Simulation summary

Pt2KS3 (R-3m), potassium-site vacancy (VK), growth conditions most conducive to defect formation by r2SCAN with HSE06 band edges (remark: further charges may be stable) => E_form (E_F at midgap) 0.36 eV